WC gives Sc2CN (space group P4/mmm) a density of states N(E) averaged over approximately E_F ± 0.4 eV of 0.430 states/eV per atom. DFT (LDA) gives a neutral Te interstitial in PtTe2 (platinum ditelluride) (space group P-3m1) (periodic cell with 27 atoms) a density of states N(E) averaged over approximately E_F ± 0.4 eV of 0.461 states/eV per atom. rev-vdW-DF2 predicts that NiPtCo2 (space group Pmmm) has a density of states N(E) averaged over approximately E_F ± 0.4 eV of 1.205 states/eV per atom, a spin polarisation near the Fermi level of -63.85 % and a maximum local spin moment of 1.735 μB. DFT (LDA) gives a Sc atom occupying a Ti lattice site in 1T-titanium diselenide (-3.6% (0001) epitaxial strain, dopant fraction 1/9) a density of states N(E) averaged over approximately E_F ± 0.4 eV of 0.349 states/eV per atom. DFT-r2SCAN gives Ni3Pt3Fe2 (space group Pmm2) a density of states N(E) averaged over approximately E_F ± 0.4 eV of 0.588 states/eV per atom, a spin polarisation near the Fermi level of -51.23 % and a maximum local spin moment of 3.395 μB. DFT-PBE gives TiNb3Mo2C3 (space group P3m1) a density of states N(E) averaged over approximately E_F ± 0.4 eV of 0.537 states/eV per atom. LDA (VWN) predicts that a Mn atom occupying a Nb lattice site in D022 niobium trialuminide (space group I4/mmm) (doped with 20% manganese) has a density of states N(E) averaged over approximately E_F ± 0.4 eV of 0.204 states/eV per atom, a spin polarisation near the Fermi level of 5.81 %, a total spin moment per cell of 1.883 μB and a maximum local spin moment of 2.007 μB. rVV10 predicts that Cl substituting for Se (3-fold site) in Cu3Co3S4Se2 (space group P3m1) (16.7% Cl) has a density of states N(E) averaged over approximately E_F ± 0.4 eV of 0.762 states/eV per atom, a spin polarisation near the Fermi level of -3.85 % and a maximum local spin moment of 0.698 μB. DFT-r2SCAN predicts that BaMg4Y (space group P-6m2) has a density of states N(E) averaged over approximately E_F ± 0.4 eV of 0.826 states/eV per atom. DFT-PBE gives a Ga atom occupying a Si lattice site in Ta2Si (ditantalum silicide) (space group Ibam) (-1% (100) epitaxial strain, dopant fraction 1/8) a density of states N(E) averaged over approximately E_F ± 0.4 eV of 0.559 states/eV per atom. DFT (LDA) predicts that a neutral C interstitial in Hf5C4N (space group R-3m) (periodic cell with 30 atoms) has a density of states N(E) averaged over approximately E_F ± 0.4 eV of 0.206 states/eV per atom. DFT-PBE gives a P atom occupying an As lattice site (site 1 of 4) in Mo3NbAs4 (space group Pm) (-1% biaxial strain in the (001) plane (indexed on the ordered cell), 1 in 16) a density of states N(E) averaged over approximately E_F ± 0.4 eV of 0.561 states/eV per atom.